First-principles data

According to r²SCAN, Cu Σ5 (001) twist GB (fcc) with In (one solute per 0.64 nm² of GB, occupying the most loosely packed Cu site) (remark: this method missed its lab check) has an energy change on moving the solute from a substitutional site in bulk Cu to the segregation site of -0.71 eV.